Calculated properties

Ag2Hg2P2Se5S3 (space group P1); PBEsol (remark: doubtful); static k value: 15
α-Ge3N4, under biaxial strain of +2.4% in the (11-20) plane; PBEsol; static k value: 10; vs experiment: Ge3N4 (amorphous): static permittivity 8 (CVD film)
LaYTa2O8 (space group P2), biaxially strained by +2.4% in the (001) plane, cell otherwise fixed; r2SCAN; static k value: 25
Rb2AuBr (space group R-3m); GAM; static k value: 6
Mg2CdHgZnS5 (space group Cm); PBEsol; static k value: 10
KNaCa2F2Br4 (space group Amm2); r2SCAN; static k value: 6
Li2MgCl4 (space group Cmmm); PBEsol; static k value: 9
Zn4AsPN6 (space group Cm); r2SCAN; static k value: 11
Sc3In3Al2N8 (space group P2/m), uniaxially strained by -2% along [010]; r2SCAN; static k value: 69
Rb2Cd2SSe2 (space group C2/m); PBEsol (remark: doubtful); static k value: 14
Ba4SnSiSe8 (space group Pm), using the Ba4SnSiS8 cell parameters; PBEsol (remark: doubtful); static k value: 14
Ba4Y3LuO10 (space group Cm), under biaxial strain of -2% in the (010) plane; r2SCAN; static k value: 16